Computed values

With HISS+SOC, we obtain for the (100) surface plane of SrPd2Sb (Pnma) (thickness t = 3.9 Å) a work function of 3.36 eV.